FeCrVO7 (Pm) | PBE | computed smallest direct gap 1.26 eV
CsTlCl4 (I4_1/a, No. 88) | HSE06 | computed smallest direct gap 3.97 eV
ZrTaWB6 (P6_3/mmc, No. 194) | r2SCAN | magnetic moment per atom 0.00 μB per atom
K2NaRhCl6 (P-3m1, No. 164) | HSEsol | computed smallest direct gap 3.60 eV | theoretical density 2.53 g/cc | energy above the convex hull of competing phases 1 meV per atom
NbSBr (Imm2, No. 44) | r2SCAN+rVV10 | magnetic moment per atom 0.00 μB per atom
Eu2O2(SO4) (C2/c, No. 15) | PBE | magnetic moment per atom 1.33 μB per atom
BaLaCuMnO6 (F-43m, No. 216) | r2SCAN | computed band gap 0.33 eV
Ba2HfMoO6 (P4/mmm, No. 123) | r2SCAN+U | theoretical density 7.60 g/cc | energy above the convex hull of competing phases 17 meV per atom